La4Ni5Cu2 (space group P2/m); r2SCAN; C11 113 GPa; C12 48.8 GPa; C13 57.6 GPa; C22 117 GPa; C23 55.6 GPa; C33 91.0 GPa
TaS2 (space group Fmm2); r2SCAN+rVV10; formation energy from the elements -1.2 eV atom⁻¹ [lab value: TaS2 (hexagonal): formation enthalpy = -354 kJ/mol (298 K)]
KOs2O6 (space group Fd-3m); r2SCAN (remark: With all its spins parallel, the crystal lies 57 meV per spin above this order in r2SCAN, which is far less than in the model. So its spins don't follow the model, and none of these values can be relied on); average spin moment per Os atom including induced moments 1.33 Bohr magnetons
Hf2 O9 Sr3 Ti1 (space group #164); r2SCAN with spin–orbit coupling; magnitude of the valence-band spin splitting 0.00 meV; VB spin-splitting coefficient α 0.00 eV Å; conduction-band spin-orbit splitting ΔSO 0.090 eV; conduction band spin-splitting energy 0.00 meV; spin-splitting coefficient αCB 0.00 eV Å
TiNiIrZn (space group F-43m); r2SCAN; ε2 at 3 eV excluding the intraband (Drude) term 22; ε2 at 5 eV excluding the intraband (Drude) term 9.4
C10H16Cl2N2O4 (space group P21/c); r2SCAN+rVV10; formation energy from the elements -0.4 eV atom⁻¹
TlEu(SO4)2 (space group P2/c); HSE06; theoretical energy gap 2.7 eV
Ba1 Ge1 Hg1 S4 (space group #40); r2SCAN+rVV10; average QTAIM charge of Ba 1.54 e; average QTAIM charge of Hg 0.60 e; average QTAIM charge of Ge 1.44 e; average QTAIM charge of S -0.90 e
C23H19N3S2 (space group #5); r2SCAN+rVV10 shifted to the HSE06 gap; long-wavelength index of refraction 1.86; optical dielectric constant 3.46; n at 589 nm 1.92; long-wavelength birefringence 0.236; birefringence Δn at 589 nm 0.277; reciprocal dispersive power 19
Ga5 Ir1 La1 Pt1 (space group #44); r2SCAN; energy width ΔE of the hyperbolic window 0.00 eV; average interband ε₂ between 800 and 2500 nm 33
F2 H1 Li1 (space group #166); r2SCAN; modulus of rigidity 18.5 GPa; Young's modulus 49.9 GPa; Poisson's ratio ν 0.35; ρ 2.30 g cm⁻³; K 49.2 GPa; universal elastic anisotropy index 9.5 [lab value: density = 2.22 g/cm³]
Ga1 Lu1 O3 (space group #194); r2SCAN; number of electrons in occupied 5d states per Lu atom 1.2; occupied Lu 5d band center relative to the valence band maximum -3.01 eV; number of electrons in occupied 4f states per Lu atom 14; occupied Lu 4f band center relative to the valence band maximum -1.78 eV; number of electrons in occupied 4s states per Ga atom 0.5; occupied Ga 4s band center relative to the valence band maximum -5.83 eV
Ag2 As1 Cl6 Tl1 (space group #146); HSE06; theoretical energy gap 3.7 eV
Ni2 Ru1 Ta1 (space group #139); r2SCAN; wavelength of the reflectance dip 610 nm; reflectivity at the dip 56 %
Ac1 Cl1 O6 P2 (space group #15); r2SCAN; formation energy from the elements -2.7 eV atom⁻¹
RbMn2Br6 (space group C2/m); r2SCAN+U+rVV10; mean atomic volume 34 Å³ per atom